Calculated properties

FePd2Zn in P4/mmm, tetragonal by SevenNet-l3i5 (machine-learned potential) → K_0 138 GPa
Cd3Se2S in F222, orthorhombic by DFT (PBEsol) (remark: doubtful: it relaxed to a cell whose proportions differ from the given one's by over 8%) → K_0 55 GPa
Ti2ZnAl3 in Cmmm, orthorhombic by DFT (PBEsol) → K_0 115 GPa
W2Ir3RhAl2 in I4mm, tetragonal by DFT (PBEsol) → K_0 290 GPa
La3Pt4Ge2 in C2/m, monoclinic by MACE-MPA-0 (machine-learned potential) → K_0 80 GPa
Fe4Co3Pd in I4_1/amd, tetragonal by EAM (force field) → K_0 186 GPa
Fe3Co5Pt in Imm2, orthorhombic by PET-OMat-S (machine-learned potential) → K_0 157 GPa
Sc2ZrNiCu2AlGa2 in Amm2, orthorhombic by DFT (PBEsol) → K_0 121 GPa
V5Mn6Si in Cmmm, orthorhombic by PET-OMat-S (machine-learned potential) → K_0 209 GPa
Mn4FeRu3Ni4Ga4 in P-43m, cubic by DFT (PBEsol) → K_0 210 GPa
FeCo4Ir7 in P2/m, monoclinic by PET-OMat-S (machine-learned potential) → K_0 217 GPa
Sr2RhAuN in P4/mmm by HSE06 hybrid DFT → K_0 72 GPa
V3GaC in Cmcm, orthorhombic by MACE-MPA-0 (machine-learned potential) → K_0 175 GPa
TlAlPo2 in I4/mcm by r2SCAN meta-GGA → K_0 24 GPa
InSnBi in I4mm by DFT (PBEsol) → K_0 49 GPa
V3Cr4 in R3m, rhombohedral by SevenNet-l3i5 (machine-learned potential) → K_0 239 GPa